Simulation summary

| Compound | Symmetry | Functional | Average volume per atom [Å³ per atom] |
|---|---|---|---|
| As2 Ba1 Ge2 In2 | R3m | r2SCAN+rVV10 | 27.9 |
| As2 Hg2 Mg1 | P42/nmc | r2SCAN+rVV10 | 25.8 |
| EuTiCr3As5 | Pnma | r²SCAN | 18.8 |
| Al1 As3 Ga2 | Cc | r²SCAN | 22.8 |
| LaYGa2O6 | C2/c | r²SCAN | 14.3 |
| Nb5 Si2 | P4/mbm | r²SCAN | 16.7 |
| Cu8 F60 Mn1 Ta10 | I4/m | r2SCAN+U | 24.4 |
| Ba3Mn4Hg2As4 | C2/m | r²SCAN | 25.2 |
| Al4 C2 Ge1 | Pnma | r²SCAN | 14.9 |
| As4 Ba3 Ni3 | Fmmm | r²SCAN | 24.6 |
| Al2 Mg2 O5 | C2/m | r²SCAN | 9.3 |
| Ge1 In4 Sb2 Te1 | I-42m | r2SCAN+rVV10 | 33.5 |
| As2 Ge1 Hf1 | P4/nmm | r2SCAN+rVV10 | 19.5 |
| Ir1 Sc1 Te3 | R-3 | r2SCAN+rVV10 | 25.8 |
| O4 Sr1 Ta3 | Pbcm | r²SCAN | 14.1 |
| Ni2AlB3 | P63/mmc | r²SCAN | 9.0 |